{"formula": "tetragonal Al₆SnAu", "sg": "P4/nmm, no. 129", "case": "2/2 SL", "xc": "PET-OMat-S (machine-learned potential)", "mean atomic volume [Å³/atom]": 18.1}
{"formula": "WMoCo3Ni3", "sg": "P3m1", "case": "2 + 2 superlattice", "xc": "EAM (force field)", "mean atomic volume [Å³/atom]": 12.1}
{"formula": "tetragonal TiAl", "sg": "P4/mmm, no. 123", "case": "3/3 SL", "xc": "PET-OMAD-S (machine-learned potential)", "mean atomic volume [Å³/atom]": 16.3}
{"formula": "monoclinic SnMgSiGeN₄", "sg": "Cm, no. 8", "case": "1/1 SL", "xc": "DFT (r2SCAN)", "mean atomic volume [Å³/atom]": 12.6}